Simulation summary

TlRh5S8 [C2/m, No. 12], temperature: 600, bands: hse06, doping: 19; Boltzmann transport at a constant relaxation time (r2SCAN's bands fitted to HSE06's, with spin-orbit coupling); Seebeck coefficient with 10¹⁹ holes per cm³ at 600 K from the bands alone 479 μV/K; conductivity mass with 10¹⁹ holes per cm³ at 600 K 1.07 mₑ; complexity factor with 10¹⁹ holes per cm³ at 600 K 2.7; peak power factor with holes at 600 K for 10 fs 27.2 μW/(cm K²); peak power factor with holes at 600 K for 10 fs along the best axis 34.2 μW/(cm K²); ratio of the best axis's peak power factor with holes at 600 K to the worst axis's at that doping 1.5
Cu3HgZn2GaSiTe8 [P222, No. 16], temperature: 600, bands: hse06, doping: 19; Boltzmann transport at a constant relaxation time (r2SCAN's bands fitted to HSE06's, with spin-orbit coupling); Seebeck coefficient with 10¹⁹ holes per cm³ at 600 K from the bands alone 346 μV/K; conductivity mass with 10¹⁹ holes per cm³ at 600 K 0.51 mₑ; complexity factor with 10¹⁹ holes per cm³ at 600 K 1.7; peak power factor with holes at 600 K for 10 fs 14.7 μW/(cm K²); peak power factor with holes at 600 K for 10 fs along the best axis 15.2 μW/(cm K²); ratio of the best axis's peak power factor with holes at 600 K to the worst axis's at that doping 1.1
Ag3Cu8AuO6 [C2/m], temperature: 600, bands: hse06, doping: 19; Boltzmann transport at a constant relaxation time (r2SCAN's bands fitted to HSE06's, with spin-orbit coupling); Seebeck coefficient with 10¹⁹ holes per cm³ at 600 K from the bands alone 421 μV/K; conductivity mass with 10¹⁹ holes per cm³ at 600 K 1.45 mₑ; complexity factor with 10¹⁹ holes per cm³ at 600 K 0.9; peak power factor with holes at 600 K for 10 fs 19.5 μW/(cm K²); peak power factor with holes at 600 K for 10 fs along the best axis 34.6 μW/(cm K²); ratio of the best axis's peak power factor with holes at 600 K to the worst axis's at that doping 2.7
RbCu2VTe4 [Ama2, No. 40], temperature: 600, bands: hse06, doping: 19; Boltzmann transport at a constant relaxation time (r2SCAN's bands fitted to HSE06's, with spin-orbit coupling); Seebeck coefficient with 10¹⁹ holes per cm³ at 600 K from the bands alone 415 μV/K; conductivity mass with 10¹⁹ holes per cm³ at 600 K 0.92 mₑ; complexity factor with 10¹⁹ holes per cm³ at 600 K 1.6; peak power factor with holes at 600 K for 10 fs 17.6 μW/(cm K²); peak power factor with holes at 600 K for 10 fs along the best axis 25.7 μW/(cm K²); ratio of the best axis's peak power factor with holes at 600 K to the worst axis's at that doping 2.2
PbSn2GeTe4 [Cm], temperature: 600, bands: hse06, doping: 19; Boltzmann transport at a constant relaxation time (r2SCAN's bands fitted to HSE06's, with spin-orbit coupling); Seebeck coefficient with 10¹⁹ holes per cm³ at 600 K from the bands alone 372 μV/K; conductivity mass with 10¹⁹ holes per cm³ at 600 K 0.17 mₑ; complexity factor with 10¹⁹ holes per cm³ at 600 K 12.4; peak power factor with holes at 600 K for 10 fs 65.3 μW/(cm K²); peak power factor with holes at 600 K for 10 fs along the best axis 79.4 μW/(cm K²); ratio of the best axis's peak power factor with holes at 600 K to the worst axis's at that doping 1.8
TlNbS3 [Pnma, No. 62], temperature: 600, bands: hse06, doping: 19; Boltzmann transport at a constant relaxation time (r2SCAN's bands fitted to HSE06's, with spin-orbit coupling); Seebeck coefficient with 10¹⁹ holes per cm³ at 600 K from the bands alone 433 μV/K; conductivity mass with 10¹⁹ holes per cm³ at 600 K 1.16 mₑ; complexity factor with 10¹⁹ holes per cm³ at 600 K 1.4; peak power factor with holes at 600 K for 10 fs 16.9 μW/(cm K²); peak power factor with holes at 600 K for 10 fs along the best axis 27.6 μW/(cm K²); ratio of the best axis's peak power factor with holes at 600 K to the worst axis's at that doping 6.0
Cs4Zn6Ga4SnBi12 [I-43m, No. 217], temperature: 600, bands: hse06, doping: 19; Boltzmann transport at a constant relaxation time (r2SCAN's bands fitted to HSE06's, with spin-orbit coupling); Seebeck coefficient with 10¹⁹ holes per cm³ at 600 K from the bands alone 280 μV/K; conductivity mass with 10¹⁹ holes per cm³ at 600 K 0.53 mₑ; complexity factor with 10¹⁹ holes per cm³ at 600 K 1.4; peak power factor with holes at 600 K for 10 fs 14.6 μW/(cm K²); peak power factor with holes at 600 K for 10 fs along the best axis 14.6 μW/(cm K²); ratio of the best axis's peak power factor with holes at 600 K to the worst axis's at that doping 1.0
ordered NaIn0.5Ga0.5Ge2 [Cc, No. 9], temperature: 600, bands: hse06, doping: 19; Boltzmann transport at a constant relaxation time (r2SCAN's bands fitted to HSE06's, with spin-orbit coupling); Seebeck coefficient with 10¹⁹ holes per cm³ at 600 K from the bands alone 417 μV/K; conductivity mass with 10¹⁹ holes per cm³ at 600 K 0.49 mₑ; complexity factor with 10¹⁹ holes per cm³ at 600 K 4.3; peak power factor with holes at 600 K for 10 fs 37.2 μW/(cm K²); peak power factor with holes at 600 K for 10 fs along the best axis 53.1 μW/(cm K²); ratio of the best axis's peak power factor with holes at 600 K to the worst axis's at that doping 4.8
BiSbSe3S [Cm, No. 8], temperature: 600, bands: hse06, doping: 19; Boltzmann transport at a constant relaxation time (r2SCAN's bands fitted to HSE06's, with spin-orbit coupling); Seebeck coefficient with 10¹⁹ holes per cm³ at 600 K from the bands alone 391 μV/K; conductivity mass with 10¹⁹ holes per cm³ at 600 K 0.46 mₑ; complexity factor with 10¹⁹ holes per cm³ at 600 K 3.4; peak power factor with holes at 600 K for 10 fs 36.4 μW/(cm K²); peak power factor with holes at 600 K for 10 fs along the best axis 52.3 μW/(cm K²); ratio of the best axis's peak power factor with holes at 600 K to the worst axis's at that doping 4.7
Bi2CdTe4 [R-3m], temperature: 600, bands: hse06, doping: 19; Boltzmann transport at a constant relaxation time (r2SCAN's bands fitted to HSE06's, with spin-orbit coupling); Seebeck coefficient with 10¹⁹ holes per cm³ at 600 K from the bands alone 222 μV/K; conductivity mass with 10¹⁹ holes per cm³ at 600 K 0.68 mₑ; complexity factor with 10¹⁹ holes per cm³ at 600 K 0.9; peak power factor with holes at 600 K for 10 fs 55.9 μW/(cm K²); peak power factor with holes at 600 K for 10 fs along the best axis 74.0 μW/(cm K²); ratio of the best axis's peak power factor with holes at 600 K to the worst axis's at that doping 1.5
BiRhTe [P2_13, No. 198], temperature: 600, bands: hse06, doping: 19; Boltzmann transport at a constant relaxation time (r2SCAN's bands fitted to HSE06's, with spin-orbit coupling); Seebeck coefficient with 10¹⁹ holes per cm³ at 600 K from the bands alone 291 μV/K; conductivity mass with 10¹⁹ holes per cm³ at 600 K 0.37 mₑ; complexity factor with 10¹⁹ holes per cm³ at 600 K 6.9; peak power factor with holes at 600 K for 10 fs 57.9 μW/(cm K²); peak power factor with holes at 600 K for 10 fs along the best axis 57.9 μW/(cm K²); ratio of the best axis's peak power factor with holes at 600 K to the worst axis's at that doping 1.0
ordered Cd0.5Zn0.5Sb2 [P4_1, No. 76], temperature: 600, bands: hse06, doping: 19; Boltzmann transport at a constant relaxation time (r2SCAN's bands fitted to HSE06's, with spin-orbit coupling); Seebeck coefficient with 10¹⁹ holes per cm³ at 600 K from the bands alone 374 μV/K; conductivity mass with 10¹⁹ holes per cm³ at 600 K 0.97 mₑ; complexity factor with 10¹⁹ holes per cm³ at 600 K 0.9; peak power factor with holes at 600 K for 10 fs 9.8 μW/(cm K²); peak power factor with holes at 600 K for 10 fs along the best axis 12.3 μW/(cm K²); ratio of the best axis's peak power factor with holes at 600 K to the worst axis's at that doping 2.6